{"formula": "FeNbSe4", "sg": "Cm", "case": "sheet, 1 layer", "xc": "PBE+D3(BJ)", "N(EF) [states/eV per atom]": 0.279}